DFT results

According to HISS, Ba4Pd in Pm-3m (remark: without LO-TO splitting) has a highest optical phonon frequency at Γ of 87 cm-1.
According to PET-OMat-S (machine-learned potential), Co5Ni3 in Cmmm (remark: without LO-TO splitting) has a highest optical phonon frequency at Γ of 257 cm-1.
At the MACE-MPA-0+D3(BJ) (machine-learned potential) level, Cs3ReO4 in Imm2 (remark: without LO-TO splitting) shows a highest optical phonon frequency at Γ of 798 cm-1.
According to rVV10, Pt2RhCo4Ni in P4/mmm (remark: without LO-TO splitting) has a highest optical phonon frequency at Γ of 245 cm-1.
At the rVV10 level, C16H20S2 in P-1 (remark: doubtful: the cell isn't fully relaxed; without LO-TO splitting) shows a highest optical phonon frequency at Γ of 3126 cm-1.
According to PET-OMat-S (machine-learned potential), ScTiCoIn in P4mm (remark: without LO-TO splitting) has a highest optical phonon frequency at Γ of 233 cm-1.
According to rVV10, Mo3VTe8 in Pmm2 (remark: without LO-TO splitting) has a highest optical phonon frequency at Γ of 270 cm-1.
At the DFT-r2SCAN level, K2CdSiS4 in I-42m (remark: without LO-TO splitting) shows a highest optical phonon frequency at Γ of 519 cm-1.
According to SevenNet-0 (machine-learned potential), SrSnHf2O6 in P4/mmm (remark: without LO-TO splitting) has a highest optical phonon frequency at Γ of 765 cm-1.
At the rVV10 level, α-KrF2 (P = 1 GPa) (remark: without LO-TO splitting) shows a highest optical phonon frequency at Γ of 471 cm-1.
According to MACE-MPA-0 (machine-learned potential), YCd2 in Cmcm (remark: without LO-TO splitting) has a highest optical phonon frequency at Γ of 144 cm-1.
At the PET-OMat-S (machine-learned potential) level, ZrTiCoIn in P4mm (remark: without LO-TO splitting) shows a highest optical phonon frequency at Γ of 226 cm-1.
At the HSE12s level, TiPt2Al in Fm-3m (remark: without LO-TO splitting) shows a highest optical phonon frequency at Γ of 279 cm-1.
According to DFT-PBEsol, anatase-type SnO2 (remark: without LO-TO splitting) has a highest optical phonon frequency at Γ of 722 cm-1. Experimentally, SnO2 (rutile, P42/mnm) has a highest zone-centre phonon of 776 cm⁻¹ (B2g Raman).
According to DFT-HSE06, CaRuC in P4/nmm (remark: without LO-TO splitting) has a highest optical phonon frequency at Γ of 535 cm-1.
At the SevenNet-l3i5 (machine-learned potential) level, Nb2CoIrPt8 in P-4m2 (remark: without LO-TO splitting) shows a highest optical phonon frequency at Γ of 304 cm-1.
At the MACE-MPA-0 (machine-learned potential) level, Ti5WCu4 in P4/mmm (remark: without LO-TO splitting) shows a highest optical phonon frequency at Γ of 226 cm-1.
At the r²SCAN+D3(BJ) level, CTe2 in Pbcn (at 0.5 GPa) (remark: without LO-TO splitting) shows a highest optical phonon frequency at Γ of 1130 cm-1.
At the rVV10 level, C52H46S4 in P-1 (remark: without LO-TO splitting) shows a highest optical phonon frequency at Γ of 3120 cm-1.
At the CHGNet 0.3.0 (machine-learned potential) level, Ba3Mn2O3S4 in P63 (remark: without LO-TO splitting) shows a highest optical phonon frequency at Γ of 602 cm-1.
At the HSE06+D3(BJ) level, C18H10Te2 in P21/c (remark: without LO-TO splitting) shows a highest optical phonon frequency at Γ of 3227 cm-1.
At the DFT-r2SCAN level, TaPt6Sb in P4/mmm (remark: without LO-TO splitting) shows a highest optical phonon frequency at Γ of 173 cm-1.
At the DFT-PBEsol level, Al6SbAs5 in R3 (remark: without LO-TO splitting) shows a highest optical phonon frequency at Γ of 355 cm-1.
According to PET-OMat-S (machine-learned potential), SmCoGe in P4/nmm (remark: without LO-TO splitting) has a highest optical phonon frequency at Γ of 234 cm-1.